DFT results

La2H5 (I41/amd, #141) | r2SCAN+rVV10 | E_f: -0.7 eV/atom
Cd2OBr2 (P3m1) | r2SCAN+rVV10 | cell volume per atom: 23 Å³ per atom
Be2SrGe2 (P4/nmm, #129) | r2SCAN | hyperbolic bandwidth: 0.47 eV | C*ab: 5 | perceptual lightness L*: 69 | a* (redness/greenness): 4 | CIELAB b*: -3 | minimum plasma energy over polarizations: 1.57 eV
yttrium carbodiimide (Y2(CN2)3) (C2/m, #12) | r2SCAN | E_f: -0.9 eV/atom
ordered CsBr0.5Cl2.5 (R-3m, #166) | r2SCAN+rVV10 | cell volume per atom: 31 Å³ per atom
Ba2HfZrO6 (P4/mmm) | r2SCAN | volumetric mass density: 7.22 g cm⁻³ | E_hull (compound itself excluded from the hull): 0 meV atom⁻¹ | cohesive energy of the solid: 6.94 eV/atom
Ba2SnSbO6 (Fm-3m) | r2SCAN | volumetric mass density: 6.90 g cm⁻³ | cohesive energy of the solid: 5.00 eV/atom | density of states at the Fermi level: 0.081 per eV per atom
Cs3RbO2 (R-3m) | r2SCAN+rVV10 | computed Kane parameter Ep for the transition across the lowest direct bandgap: 0.11 eV | computed blueshift of the optical absorption onset from the electronic band gap: 0.64 eV
Ni2Fe3B4 (Immm, #71) | r2SCAN | magnetic moment: 0.0 μB/atom
HfThN2Te (I4mm, #107) | a calculation of effective masses (r2SCAN on HSE06's structure, without spin-orbit coupling) | direction-averaged hole mass: 0.46 mₑ | conduction-band density of states effective mass: 2.08 mₑ | m*e along the lightest axis: 1.31 mₑ | heaviest principal electron mass: 1.95 mₑ | energy separation to the next conduction band at the CBM: 1.44 eV | DOS effective mass md* for holes: 2.04 mₑ
Ca2MgF6 (P312) | r2SCAN, of the electrons alone, at long wavelengths | refr. index: 1.423 | double refraction: 0.025
OsSc2Li (Fm-3m, #225) | anisotropic Eliashberg theory in PBEsol | Tc (aniso. Eliashberg): 0.1 K